Simulation summary

With PBEsol, we obtain for Ni$_9$AgAu$_2$C$_3$ (P$\bar{3}$m1, trigonal) a ΔE$_f$ of 0.1 eV per atom. Calculations on a neutral vacancy on the W sublattice in ordered W$_{0.5}$Mo$_{0.5}$O$_2$ (P$\bar{6}$m2, hexagonal) (referenced to the elemental phases, 24 atoms per supercell, biaxial ε$_∥$ = +2% in (0001)) with r2SCAN (remark: doubtful: it includes the strain energy of another functional's geometry) yield a formation enthalpy of 5.2 eV.